Simulation summary

LaLuAl2O6 (P4/mmm) (under an applied pressure of 12 GPa) was studied in HSE06 hybrid DFT, where its ΔV/V_0 equals -4.842 %.

Within HSE06 hybrid DFT, YNbSe4 (I4_1/a) (under an applied pressure of 2 GPa) is found to have a ΔV/V_0 of -3.119 %.